DFT results

With optB88-vdW, we obtain for ScHfZnIn [No. 99] (remark: doubtful: it includes the strain energy of another functional's geometry) a formation energy from the elements of -0.26 eV/atom.